{"compound": "chlorotrimethylsilane molecule adsorbed on the clean (100) face of MgO", "system": "molecular adsorbate, areal density 0.71 nm⁻²", "method": "r²SCAN+rVV10", "remark": "at best metastable, as a reacted form is lower in r2SCAN+rVV10", "shortest bond from adsorbate Cl to surface Mg [Å]": 2.82, "largest change in Si-Cl bond length on adsorption [Å]": 0.019}